DFT results

Calculations on MgZn$_2$F$_6$ (P$\bar{3}$1m, #162) with r2SCAN with spin–orbit coupling yield a spin splitting ΔE$_{VB}$ of 0.00 meV, a coefficient α of the SOC-induced valence-band spin splitting of 0.00 eV Å, a conduction-electron spin splitting of 0.00 meV and a spin-splitting strength α in the conduction band of 0.00 eV Å.
Calculations on Rb$_4$SnSiSe$_6$ (P1, #1) with r2SCAN with spin–orbit coupling yield a spin splitting ΔE$_{VB}$ of 51 meV and a conduction-electron spin splitting of 0.00 meV.
With r2SCAN with spin–orbit coupling, we obtain for Ba$_2$ZnPN (P2$_1$/m, #11) a spin splitting ΔE$_{VB}$ of 0.00 meV, a coefficient α of the SOC-induced valence-band spin splitting of 0.00 eV Å, a conduction-electron spin splitting of 0.00 meV and a spin-splitting strength α in the conduction band of 0.00 eV Å.
With r2SCAN with spin–orbit coupling, we obtain for NaMgPSO$_3$·9H$_2$O (P2$_1$, #4) a spin splitting ΔE$_{VB}$ of 0.00 meV and a conduction-electron spin splitting of 0.00 meV.
Calculations on Cs$_4$Au$_2$O (C2/m, #12) with r2SCAN with spin–orbit coupling yield a spin splitting ΔE$_{VB}$ of 0.00 meV, a coefficient α of the SOC-induced valence-band spin splitting of 0.00 eV Å, a conduction-electron spin splitting of 0.00 meV and a spin-splitting strength α in the conduction band of 0.00 eV Å.
Calculations on Sb$_3$O$_4$F (P2$_1$/c, #14) with r2SCAN with spin–orbit coupling yield a spin splitting ΔE$_{VB}$ of 0.00 meV, a coefficient α of the SOC-induced valence-band spin splitting of 0.00 eV Å, a conduction-electron spin splitting of 0.00 meV and a spin-splitting strength α in the conduction band of 0.00 eV Å.
With r2SCAN with spin–orbit coupling, we obtain for Ca$_4$Bi$_2$O$_9$ (P$\bar{3}$c1, #165) a spin splitting ΔE$_{VB}$ of 0.00 meV, a coefficient α of the SOC-induced valence-band spin splitting of 0.00 eV Å, a conduction-electron spin splitting of 0.00 meV and a spin-splitting strength α in the conduction band of 0.00 eV Å.
Calculations on parsonsite (Pb$_2$UO$_2$(PO$_4$)$_2$) with r2SCAN with spin–orbit coupling yield a spin splitting ΔE$_{VB}$ of 0.00 meV, a coefficient α of the SOC-induced valence-band spin splitting of 0.00 eV Å, a conduction-electron spin splitting of 0.00 meV and a spin-splitting strength α in the conduction band of 0.00 eV Å.
With r2SCAN with spin–orbit coupling, we obtain for Rb$_4$Zn$_2$SnGe (Amm2, #38) a spin splitting ΔE$_{VB}$ of 0.00 meV, a coefficient α of the SOC-induced valence-band spin splitting of 0.07 eV Å, a conduction-electron spin splitting of 0.00 meV and a spin-splitting strength α in the conduction band of 0.15 eV Å.
With r2SCAN with spin–orbit coupling, we obtain for SrBi$_2$TiO$_6$ (R3, #146) a spin splitting ΔE$_{VB}$ of 22 meV and a conduction-electron spin splitting of 460 meV.
With r2SCAN with spin–orbit coupling, we obtain for NaPbScCl6 (P-31c) a spin splitting ΔE$_{VB}$ of 0.00 meV, a coefficient α of the SOC-induced valence-band spin splitting of 0.00 eV Å, a conduction-electron spin splitting of 0.00 meV and a spin-splitting strength α in the conduction band of 0.00 eV Å.
Calculations on ZnTiSb$_2$O$_6$ (Pm, #6) with r2SCAN with spin–orbit coupling yield a spin splitting ΔE$_{VB}$ of 14 meV and a conduction-electron spin splitting of 0.00 meV.